DFT results

DFT-PBE predicts that orthorhombic titanium tungsten nitride (TiWN2) [Imm2] has a volume of 9.9 Å³ per atom.
DFT (LDA) predicts that the point defect Cl_{O} in ilmenite-type lithium metaarsenate (substitution level 1/24) has a total spin moment m_s of the cell of 1 Bohr magnetons and a maximum atom-resolved spin moment of 0.257 Bohr magnetons.
DFT-PBEsol gives hexagonal GePd3Pt3Si2 [P-6] a ΔH_f of -0.70 eV atom⁻¹.
DFT-r2SCAN predicts that a nanosheet of rhombohedral platinum telluride (PtTe) [R-3m] (1 monolayer) (remark: doubtful: it includes the strain energy of another functional's geometry) has a ΔH_f of -0.34 eV atom⁻¹.
MACE-MPA-0 (machine-learned potential) gives the (100) surface plane of monoclinic As2FePdSe2 [P21] (17.5-Å-thick slab) a surface energy of 0.66 J/m2.
DFT-r2SCAN gives the (10-10) surface plane of hexagonal zirconium aluminum nitride (Zr2AlN) [P63/mmc] (11.3-Å-thick slab) (remark: doubtful: it includes the strain energy of another functional's geometry) a surface energy of 2.32 J/m2.
optB88-vdW predicts that a nanosheet of monoclinic hafnium tantalum selenide (HfTaSe4) [P2/m] (1 monolayer) (remark: doubtful: it includes the strain energy of another functional's geometry) has a ΔH_f of -0.99 eV atom⁻¹.
rev-vdW-DF2 predicts that the point defect In_{Mo} (site 4 of 4) in trigonal ordered MoSe0.25Te1.75 [P3m1] (substitution level 1/12) has a substitution energy E_sub of 3.04 eV.